Ta9B16N25 [P3]; r2SCAN meta-GGA; formation energy per atom: -1.10 eV atom⁻¹
orthorhombic Y$_{2}$Te$_{2}$S [Pnma]; r2SCAN+rVV10; formation energy per atom: -1.91 eV atom⁻¹
hexagonal Ti-Cu-Be compound Ti$_{2}$CuBe$_{3}$ [P6$_{3}$/mmc]; r2SCAN meta-GGA; formation energy per atom: -0.23 eV atom⁻¹
orthorhombic CuPtFeCrW$_{4}$ [Pbcm]; r2SCAN meta-GGA; formation energy per atom: 0.01 eV atom⁻¹
orthorhombic B$_{5}$O$_{3}$N$_{3}$ [Pmmn]; r2SCAN meta-GGA; formation energy per atom: -1.88 eV atom⁻¹
triclinic yttrium tantalum fluoride (YTaF$_{8}$) [P$\bar{1}$]; HSE06+D3; formation energy per atom: -3.73 eV atom⁻¹
TiCrCuAl [F-43m]; DFT (PBEsol); formation energy per atom: 0.02 eV atom⁻¹
La11V12O36 [P1]; r2SCAN+U; formation energy per atom: -3.21 eV atom⁻¹
triclinic strontium yttrium gallium telluride (SrYGaTe$_{4}$) [P$\bar{1}$]; r2SCAN meta-GGA; formation energy per atom: -1.27 eV atom⁻¹
Sr2WO4S [P2/c]; r2SCAN meta-GGA; formation energy per atom: -2.70 eV atom⁻¹
Na2TcPb [P3m1]; r2SCAN meta-GGA; formation energy per atom: -0.14 eV atom⁻¹
hexagonal zirconium aluminum germanide (Zr$_{6}$AlGe) [P$\bar{6}$m2]; r2SCAN meta-GGA; formation energy per atom: -0.34 eV atom⁻¹
rhombohedral magnesium silicide (Mg$_{5}$Si) [R$\bar{3}$m]; r2SCAN meta-GGA; formation energy per atom: 0.10 eV atom⁻¹
cubic actinium iridium phosphide (AcIrP) [P2$_{1}$3]; r2SCAN meta-GGA; formation energy per atom: -1.26 eV atom⁻¹
trigonal manganese rhenium oxide (MnRe$_{2}$O$_{6}$) [P$\bar{3}$1m]; r2SCAN meta-GGA; formation energy per atom: -1.77 eV atom⁻¹
trigonal GeCF [P$\bar{3}$m1]; r2SCAN+rVV10; formation energy per atom: -0.72 eV atom⁻¹